Calculated properties

Within r²SCAN+rVV10, UBr4F in I4/m is found to have an effective mass of electrons of 20.00 m0. Within r²SCAN+rVV10, CsRuSe₂ in #15 is found to have an effective mass of electrons of 3.30 m0.